a substitutional fluorine impurity (F_O) in amorphous InGaZnO4 prepared by melt quenching at 270 K/ps (at an O site originally bonded to Zn at 1.87 Å, Zn at 1.98 Å, In at 2.08 Å, In at 2.22 Å) was studied in r2SCAN meta-GGA (remark: a learned potential made the glass; not checked against measurements; one site in one model), where its O vacancy filling energy relative to ½F2 (q = 0 empty, q = +1 filled, E_F at the CBM, negative if exothermic) equals -4.64 eV and its O vacancy filling energy relative to ½F2 (q = +2 empty, q = +1 filled, E_F at the CBM, negative if exothermic) equals -4.82 eV.